DFT results

Cl trapped at a vacancy of Al in AlOs [Pm-3m] (Cl next to 4 Al and 3 Os, one Os atom moved from its own site to a site of Al, including the vacancy's formation, Cl taken from Cl2 gas, removed Al referred to the pure element) was studied in r2SCAN meta-GGA (remark: not checked against measurements), where its solution energy without ZPE correction equals 4.63 eV and its zero-point-corrected energy of solution ΔE_sol equals 4.65 eV.
Within PBEsol on r2SCAN geometries, copper replacing nickel in NiSi [Pnma] (rich limits set by the pure elements or spontaneous vacancies, ignoring other compounds) (remark: not checked against measurements) is found to have a solution energy of Cu under Ni-rich conditions, relative to bulk Cu of 1.35 eV and a solution energy of Cu under Si-rich conditions, relative to bulk Cu of 0.17 eV.